DFT results

formula; space group; theory; net spin moment [μB/atom]
Be3NiO5; No. 36; r2SCAN; 0.00
Cr2Se3; No. 163; r2SCAN; 1.20